Calculated properties

formula, space group, system, functional, remark, result
Pt3HgIn2, P4/mmm, +3% biaxial strain in the (001) plane, DFT (PBEsol), -, density of electronic states g(E) within roughly 0.2 eV on either side of the Fermi level 0.447 states/eV per atom; average in-plane stress (tensile positive) 0.403 GPa
RuPt2CoGe2, No. 187, -, hybrid DFT (HSE06), -, density of electronic states g(E) within roughly 0.2 eV on either side of the Fermi level 0.609 states/eV per atom
AlB2-type hafnium diboride, -, -, TPSS, -, density of electronic states g(E) within roughly 0.2 eV on either side of the Fermi level 0.102 states/eV per atom
FePb, No. 191, -, DFT-LDA, -, density of electronic states g(E) within roughly 0.2 eV on either side of the Fermi level 0.887 states/eV per atom; spin polarisation in the vicinity of the Fermi level -23.86 %; largest on-site spin moment 2.093 μ_B
Ga5N4Sb, No. 160, -, hybrid DFT (HSE06), -, density of electronic states g(E) within roughly 0.2 eV on either side of the Fermi level 0.092 states/eV per atom
NbMoS4, -, 2D form, DFT (PBEsol), -, density of electronic states g(E) within roughly 0.2 eV on either side of the Fermi level 0.524 states/eV per atom
ZrMoN2, No. 166, -, DFT-LDA, -, density of electronic states g(E) within roughly 0.2 eV on either side of the Fermi level 0.534 states/eV per atom; mean magnitude of the group velocity on the Fermi surface 4.861 10⁵ m/s
CdY2Cu2, No. 127, on the lattice of MgY2Cu2, r2SCAN-L, -, density of electronic states g(E) within roughly 0.2 eV on either side of the Fermi level 0.948 states/eV per atom
CaTiRhP2, No. 119, on the lattice of CaMnRhP2, DFT (r2SCAN), -, density of electronic states g(E) within roughly 0.2 eV on either side of the Fermi level 0.849 states/eV per atom
Ta3Ti2W3, Immm, -0.8% uniaxial strain along [001], BLYP, -, density of electronic states g(E) within roughly 0.2 eV on either side of the Fermi level 1.086 states/eV per atom
TcPt3O6, No. 65, "+3% biaxial strain in the (010) plane, other dimensions held", r2SCAN+SOC, -, density of electronic states g(E) within roughly 0.2 eV on either side of the Fermi level 0.320 states/eV per atom; strain energy per atom 33.00 meV atom⁻¹; average in-plane stress (tensile positive) 14.52 GPa
CoTi2S4, No. 12, at 6 GPa, TPSS, -, density of electronic states g(E) within roughly 0.2 eV on either side of the Fermi level 0.567 states/eV per atom
Ir3Pt2Al5, P4/mmm, +2% biaxial strain in the (001) plane, DFT-LDA, -, density of electronic states g(E) within roughly 0.2 eV on either side of the Fermi level 0.287 states/eV per atom; average in-plane stress (tensile positive) 2.332 GPa
GaIn4AsSb4, No. 160, "+1.5% uniaxial strain along [0001], other dimensions held", DFT (r2SCAN), -, density of electronic states g(E) within roughly 0.2 eV on either side of the Fermi level 0.058 states/eV per atom; strain energy per atom 2.013 meV atom⁻¹; uniaxial stress σ (positive in tension) 1.332 GPa
HfMo3N4, No. 12, -1% uniaxial strain along [001], DFT (r2SCAN), -, density of electronic states g(E) within roughly 0.2 eV on either side of the Fermi level 0.325 states/eV per atom; strain energy per atom 1.458 meV atom⁻¹; uniaxial stress σ (positive in tension) -4.375 GPa
Mn2Ni3, No. 166, "-3.6% biaxial strain in the (10-10) plane, other dimensions held", DFT (r2SCAN), doubtful, density of electronic states g(E) within roughly 0.2 eV on either side of the Fermi level 1.225 states/eV per atom; largest on-site spin moment 1.176 μ_B
InAlS3, Pm-3m, -, LAK, doubtful, density of electronic states g(E) within roughly 0.2 eV on either side of the Fermi level 0.922 states/eV per atom
Pd4Ag2Hg, No. 71, -, DFT (r2SCAN), -, density of electronic states g(E) within roughly 0.2 eV on either side of the Fermi level 0.577 states/eV per atom
Mg2Cu, No. 123, -, hybrid DFT (HSE06), -, density of electronic states g(E) within roughly 0.2 eV on either side of the Fermi level 0.313 states/eV per atom; mean magnitude of the group velocity on the Fermi surface 11.14 10⁵ m/s
Ag8Si, I4/mmm, -, DFT-LDA, -, density of electronic states g(E) within roughly 0.2 eV on either side of the Fermi level 0.253 states/eV per atom
Be2SnPbBi4, No. 82, on the lattice of Be2SnPbSb4, DFT (r2SCAN), -, density of electronic states g(E) within roughly 0.2 eV on either side of the Fermi level 0.096 states/eV per atom
Co4Ge, No. 15, no spin, hybrid DFT (HSE06), -, density of electronic states g(E) within roughly 0.2 eV on either side of the Fermi level 0.472 states/eV per atom
MnCoZn2, No. 139, at 9 GPa, DFT-LDA, -, density of electronic states g(E) within roughly 0.2 eV on either side of the Fermi level 0.571 states/eV per atom; mean magnitude of the group velocity on the Fermi surface 4.366 10⁵ m/s; spin polarisation in the vicinity of the Fermi level -35.56 %; largest on-site spin moment 2.787 μ_B; MCA energy (positive for easy-axis anisotropy) 0.103 meV atom⁻¹; magnetocrystalline anisotropy energy density (positive for an easy axis) 1.490 MJ/m³
ScPd2Li, No. 225, -, DFT (r2SCAN), -, density of electronic states g(E) within roughly 0.2 eV on either side of the Fermi level 0.471 states/eV per atom; mean magnitude of the group velocity on the Fermi surface 5.656 10⁵ m/s
Pt2Co3, No. 164, -, BLYP, -, density of electronic states g(E) within roughly 0.2 eV on either side of the Fermi level 1.681 states/eV per atom; spin polarisation in the vicinity of the Fermi level -87.21 %; largest on-site spin moment 1.949 μ_B
CrRu2, C2/m, +2.4% biaxial strain in the (001) plane, DFT (PBEsol), -, density of electronic states g(E) within roughly 0.2 eV on either side of the Fermi level 1.076 states/eV per atom; strain energy per atom 23.62 meV atom⁻¹; average in-plane stress (tensile positive) 12.36 GPa
Mg4CoCu3, No. 123, -, DFT (r2SCAN), -, density of electronic states g(E) within roughly 0.2 eV on either side of the Fermi level 0.332 states/eV per atom; spin polarisation in the vicinity of the Fermi level -6.92 %; G_VRH 45.38 GPa; isotropic Young's modulus in the Voigt–Reuss–Hill (VRH) scheme 113.3 GPa; single-crystal elastic constant C11 156.7 GPa; single-crystal elastic constant C12 10.40 GPa
LaPt2Al2, P4/nmm, -, MS0, -, density of electronic states g(E) within roughly 0.2 eV on either side of the Fermi level 0.762 states/eV per atom
Ti5FeZn4, No. 123, -, DFT (r2SCAN), doubtful, density of electronic states g(E) within roughly 0.2 eV on either side of the Fermi level 0.568 states/eV per atom; spin polarisation in the vicinity of the Fermi level 4.15 %; largest on-site spin moment 1.602 μ_B; orbital moment of the most magnetic element 0.026 μ_B
MnPtAg2, P4/mmm, at 2.5 GPa, hybrid DFT (HSE06), -, density of electronic states g(E) within roughly 0.2 eV on either side of the Fermi level 0.210 states/eV per atom; spin polarisation in the vicinity of the Fermi level -2.70 %; largest on-site spin moment 4.571 μ_B
Ta4Rh, No. 87, -, DFT (PBEsol), -, density of electronic states g(E) within roughly 0.2 eV on either side of the Fermi level 0.680 states/eV per atom
TiVCr2N4, No. 25, -, DFT (r2SCAN), doubtful, density of electronic states g(E) within roughly 0.2 eV on either side of the Fermi level 0.273 states/eV per atom; spin polarisation in the vicinity of the Fermi level -77.13 %; largest on-site spin moment 2.557 μ_B